With PET-OMat-S (machine-learned potential), we obtain for Zr2PdAl3 [R-3m] a lowest Γ-point phonon frequency excluding acoustic modes (imaginary reported as negative) of 115.5 1/cm.
Calculations on La2AgIn3 [P3m1] with hybrid DFT (HSE06) yield a lowest Γ-point phonon frequency excluding acoustic modes (imaginary reported as negative) of 73.89 1/cm.
With MACE-MPA-0+D3(BJ) (machine-learned potential), we obtain for LiGeNO [Pmmn] a lowest Γ-point phonon frequency excluding acoustic modes (imaginary reported as negative) of 173.4 1/cm.
Calculations on InGa2P3 [I-4m2] (at 2 gigapascals) with DFT (PBEsol) yield a lowest Γ-point phonon frequency excluding acoustic modes (imaginary reported as negative) of 68.60 1/cm, an average lattice thermal conductivity at 300 K of 45.16 W/(m·K), a κ_ph(300 K) perpendicular to the c axis of 51.15 W/(m·K) and an average lattice thermal conductivity of the isotopically pure crystal at 300 K of 47.28 W/(m·K).